First-principles data

r2SCAN run on amorphous InGaZnO4, Zn atom (bonded to 4 O; to 5 O without the defect; 3.48 Å from the defect) at an O vacancy holding one H (charge +1; as H on metal; the missing O was bonded to 1 In, 1 Ga and 2 Zn; nearest metals Ga at 1.9 Å, Zn at 2.3 Å, Zn at 2.4 Å, In at 2.5 Å and Zn at 3.2 Å) (remark: such values missed their lab check; a learned potential made the glass) finished: quadrupole coupling C_Q of ⁶⁷Zn = 12.7 MHz, field-gradient asymmetry η = 0.62
one-shot HSE06 on r²SCAN+rVV10 orbitals and geometries run on freestanding (111)-oriented film of cubic ZrO2 (P-43m, 5 cation layers thick), surface loading of 4 H2O for every 45 Å² of each face (remark: not checked against measurements; the film left that phase as it relaxed, and what it became depends on the search) finished: excess energy per surface area (mean of both faces, relative to the crystal and free H2O at 0 K) = -0.299 J/m², energy relative to the bulk monoclinic (P21/c) phase and free H2O at 0 K = 42.3 meV per cation
PBEsol + Landauer transport run on Σ79 (10 7 3)[-111] symmetric tilt grain boundary in fcc Cu (remark: the same calculation in r2SCAN missed its lab check) finished: specific resistance = 0.143 fΩ m², mean electron reflection probability = 14.1 %, Landauer conductance per area = 0.9881 ×10¹⁵ S/m²
r²SCAN+rVV10 run on pseudomorphic Cu on Al(111), 3 monolayers finished: work function = 4.46 eV, shortest distance from the first layer to substrate Al = 2.54 Å, magnitude of the top layer's Hirshfeld spin moment per atom = 0.00 μB, top layer's d-band centre relative to the Fermi level = -2.26 eV